Calculated properties

Task: estimate the r2SCAN meta-GGA result for an extra Al atom in amorphous GeSe (mean over cells' lowest sites) (remark: not checked against measurements; a learned potential made the glass).
Answer: (3+/+) transition level above the valence band 0.00 eV

Q: What does HSE06 on r2SCAN+rVV10 geometries give for the polar Pca2₁ phase of Hf<sub>0.5</sub>Zr<sub>0.5</sub>O<sub>2</sub> with 3.12 cat.% Ba and compensating vacancies on 1.56% of O sites (Zr<sub>16</sub>Hf<sub>15</sub>BaO<sub>63</sub> SQS supercell, one configuration, matched to the polar phase's (111) plane at -1% biaxial strain, own lowest-energy orientation) (remark: not checked against measurements)?
A: The calculated band gap (counting any defect levels) is 5.41 eV.

Task: estimate the DD-PBE0 on HSE06 geometries result for the Hf<sub>Al</sub>–N<sub>i</sub> center in wurtzite AlN (charge +1, spin 1/2, about C1 symmetry, nucleus: N with 4 Al at 1.86 to 1.90 Å, 3.68 Å from the atom with the most spin, mean of 2 alike).
Answer: isotropic hyperfine parameter A<sub>iso</sub> of ¹⁴N 6.09 MHz, dipolar hyperfine coupling T of ¹⁴N (A∥ = A<sub>iso</sub> + 2T) 1.64 MHz, C<sub>Q</sub>(¹⁴N) -0.44 MHz and spin density integrated over the atom's Voronoi cell 0.029 electrons

Task: estimate the PBEsol on HSE06 geometries result for the point defect Pt<sub>Ti</sub> in rutile (TiO<sub>2</sub>) (+2 charge state, S = 1, near-C1 symmetry).
Answer: total spin population on the O atoms 1.55 electrons, total spin population on the Pt atoms 0.51 electrons and total spin population on the Ti atoms -0.06 electrons

Task: estimate the r2SCAN+rVV10 result for an adsorbed Al monomer on compressively strained Cu(111) (1.5%, biaxial) (remark: not checked against measurements).
Answer: lowest hopping diffusion barrier 0.047 eV

Q: What does DD-r2SCAN give for the Ti<sub>Si</sub>–C<sub>i</sub> center in 4H-SiC (lowest formation energy configuration for each q) (remark: not checked against measurements)?
A: The lowest principal value of the defect elastic dipole, q = -1, Fermi energy at the valence-band maximum (expansion positive) is 13.7 eV, the elastic dipole P<sub>mid</sub> (intermediate eigenvalue, positive for outward expansion of the crystal), charge -1, E<sub>F</sub> = VBM is 20.0 eV and the highest principal component of the elastic dipole tensor, P<sub>max</sub> (charge state -1, Fermi level at the valence band maximum, positive for expansion of the host) is 42.5 eV.

Task: estimate the binary-encounter-Bethe (BEB) theory on G0W0 levels//ωB97X-D3(BJ) result for gaseous PH2(NMe2) (name: (dimethylamino)phosphine) (remark: not checked against measurements).
Answer: electron-impact total ionization cross section (TICS) at 10 eV 0.181 Å², electron-impact total ionization cross section (TICS) at 12 eV 0.845 Å², electron-impact total ionization cross section (TICS) at 15 eV 2.13 Å², electron-impact total ionization cross section (TICS) at 20 eV 5.02 Å², electron-impact total ionization cross section (TICS) at 30 eV 9.20 Å² and electron-impact total ionization cross section (TICS) at 50 eV 12.4 Å²

Task: estimate the DFT (PBEsol) result for the band of the bend of OH bonded to Ga and In (the 2nd highest in wavenumber of 3 such; one mode per cell) at the reacting site after the step O-H* + AlMe3 → O-AlMe2* + CH4 on amorphous InGaZnO4 with 6.9 OH per nm² (1.2 nm² cell) (remark: not checked against measurements; one small patch, and a learned potential made the glass; the product may have lower forms; rough, from few k-points).
Answer: infrared band strength per cell, summed over the two in-plane axes 130 km/mol

Task: estimate the r2SCAN+rVV10 result for a Pca2_1 ZrO<sub>2</sub> (010) slab in vacuum (6 cation layers) (polar axis along c, 2 × 1 lateral supercell, bare slab, 1 Si_Zr substitutionals per 54 Å² cell, dopants in the second cation layer) (remark: not checked against measurements).
Answer: mean bond-vector displacement upon doping in cation plane 1 from the face nearest the dopants 0.13 Å, mean bond-vector displacement upon doping in cation plane 2 from the face nearest the dopants 0.22 Å, mean bond-vector displacement upon doping in cation plane 3 from the face nearest the dopants 0.13 Å, mean bond-vector displacement upon doping in cation plane 4 from the face nearest the dopants 0.04 Å, mean bond-vector displacement upon doping in cation plane 5 from the face nearest the dopants 0.02 Å and mean bond-vector displacement upon doping in cation plane 6 from the face nearest the dopants 0.01 Å

Task: estimate the r2SCAN meta-GGA result for an In atom (neighbours O at 2.13, 2.15, 2.21, 2.22 and 2.28 Å; H at 1.93 Å; nearest metal Zn at 3.13 Å; 1.92 Å from the defect) at an O vacancy holding one H (charge +1; as H on metal; the missing O was bonded to 3 In; nearest metals In at 1.9 Å, In at 2.3 Å, In at 2.6 Å, Zn at 3.3 Å and Zn at 3.3 Å) in amorphous oxide of In and Zn in the atomic ratio 1:1 (remark: such values missed their lab check, which had only other elements; a learned potential made the glass; includes a lasting rearrangement of the glass).
Answer: ¹¹⁵In C_Q 148 MHz and quadrupole asymmetry parameter η 0.40

Task: estimate the RPBE//rev-vdW-DF2 result for the dissociation of adsorbed SiCl<sub>4</sub> into adsorbed SiCl<sub>3</sub> and adsorbed Cl on the Si-terminated (011) surface of IrSi (b < a < c setting) precovered with 10.2 P per nm² (in-plane cell area 1.57 nm²) (remark: the surface itself rearranges; the layer rearranges into a higher form than its reference, and a lower one may exist; an adsorbed state may be short-lived; DFT didn't follow the whole path).
Answer: E<sub>a</sub> of the reverse step, with the products adsorbed apart as the reference 0.50 eV

Task: estimate the r2SCAN on HSE06 geometries result for the Al<sub>B</sub>–C<sub>B</sub> center in h-BN (at the measured lattice, charge 0, spin 1/2, about C1 symmetry, nucleus: N with 1 C at 1.43 Å and 2 B at 1.45 to 1.49 Å, 1.43 Å from the atom with the most spin).
Answer: C<sub>Q</sub>(¹⁴N) 2.47 MHz and spin density integrated over the atom's Voronoi cell 0.016 electrons